| crystal | symmetry | method | remark | result |
|---|---|---|---|---|
| CPbSi | P3̄m1 | DFT-PBEsol | without LO-TO splitting | highest zone-center phonon frequency 1370 cm-1 |
| PbMg3SeTe3 | Pmm2 | DFT (LDA) | - | calculated smallest direct gap 1.666 eV |